Computed values

formula	system	method	remark	result
CH2CH2OH* on Ir(111) at an acac precoverage of 3.1 nm⁻²	1.61 nm² cell, acac: acetylacetonate	r²SCAN+rVV10//rev-vdW-DF2	the same calculation in rev-vdW-DF2 missed its lab check on clean surfaces; the layer rearranges into a lower form than its reference; the layer has a lower arrangement that the search missed; the search may have missed a lower arrangement of the layer	formation energy (against CH4(g), H2O(g) and H2(g)) 1.87 eV
near-interfacial oxygen vacancy in the GeO2/Ge(111) system	2.3 Å from interface 1 on the amorphous GeO2 side, bonded to 2 Ge atoms, EF at the valence-band top of Ge, relative to molecular O2	HISS	one site in one model; the carrier is trapped on other atoms nearby; not checked against measurements	formation energy (charge -2) 6.40 eV
S vacancy near the a-SiO2/monolayer-MoS2 interface	1.5 Å into the monolayer MoS2 from interface 1, at a site bonded to 3 Mo, Fermi level at the VBM of monolayer MoS2, against orthorhombic S8	HSE06+D3(BJ)	one site in one model; a nearby site is lower; a lower state of another sort isn't counted; includes a wider rearrangement of the stack; not converged with the cell's size; not checked against measurements	formation energy (charge -2) 7.03 eV
interstitial H in the Si2N2O/Si(001) interface region	2.7 Å into the Si from interface 1, bonded to 1 N at charge +1, bonded to 1 Si at charge -1, Fermi level at the VBM of Si, against H2 molecules	HISS	one site in one model; its depth differs with its charge; not checked against measurements	formation energy (charge +1) -0.04 eV
cyclo[CH2CH2CH2CHCH2CH2CHCH] adsorbed on Al/Cu-terminated θ-CuAl2(101)	-	rev-vdW-DF2	this method missed its lab check	formation energy (against CH4(g) and H2(g)) 6.65 eV
Zr(CH3)CpCl2 adsorbed on Al-terminated D023-ZrAl3(110)	-	rev-vdW-DF2	this method missed its lab check	formation energy (against Zr(s), CH4(g), HCl(g) and H2(g)) 0.84 eV
CH2C(O)CHCCH on the mixed aluminum/ruthenium-terminated RuAl (110) surface	-	r²SCAN+rVV10//rev-vdW-DF2	the same calculation in rev-vdW-DF2 missed its lab check; the slab's lower magnetic state isn't used	formation energy (against CH4(g), H2O(g) and H2(g)) 5.26 eV
SiH3 on Co/Si-terminated CoSi(100) + 3.2 Me-amd/nm² precoverage	1.56 nm² cell, Me-amd: N,N'-dimethylacetamidinate	rev-vdW-DF2	this method missed its lab check on clean surfaces; the layer has a lower arrangement that the search missed	formation energy (against SiH4(g) and H2(g)) -0.78 eV
interstitial F in amorphous In-Zn oxide (In:Zn = 1:5)	at a site where it rests at charge -1 as a fluoride ion, with F bonded to Zn at 2.12 Å, Zn at 2.15 Å, Zn at 2.19 Å, Fermi level at the conduction band minimum, against ½F2	HSE06	a learned potential made the glass; not checked against measurements; one site in one model	formation energy (charge -1) -3.01 eV
O vacancy in amorphous In–W–Zn–O with a cation ratio In:W:Zn of 3:1:2	mean over sites, EF = E_CBM, vs. ½O2	HISS	a learned potential made the glass; not checked against measurements; single trapped electrons weren't searched, and may be lower in hybrids; some of its traps are shallow in r2SCAN, and may ionise in a larger cell; at some sites another trap is over 1 eV lower	formation energy (charge 0) 3.73 eV
O_i near the a-HfO2/a-InGaZn4O7 interface	site in a-InGaZn4O7 at 0.5 Å from interface no. 1, bound to 2 O in the +2 state and to 2 Hf plus 1 Zn in the -2 state, Fermi energy at the a-InGaZn4O7 valence band edge, vs. O2 molecules	HISS	one site in one model; includes a wider rearrangement of the stack; the defect moves or rebonds away from this site; not checked against measurements	formation energy (charge -2) 5.44 eV
O_i near the a-HfO2/a-In2O3 interface	depth 2.3 Å in a-In2O3 from interface 2, q = +2: 1 In and 1 O neighbours, q = -2: 3 In neighbours, EF = E_VBM(a-In2O3), referenced to gas-phase O2	HSE06	one site in one model; not converged with the cell's size; not checked against measurements	formation energy (charge +2) -1.29 eV; formation energy (charge +1) -0.24 eV